Computed values

Calculations on the MgNbPd6 (101) surface in P4/mmm (top layer half a layer of MgPd, then 2 Pd) with r2SCAN yield a mean specific surface energy of 1.97 J/m² and a directionally averaged mean tensile surface stress f of 1.6 N/m.